Compound & Symmetry & Theory & Energy of formation [eV/atom] \\
\hline
TbNiPdP2 & I-4m2, #119 & r²SCAN & -1.01 \\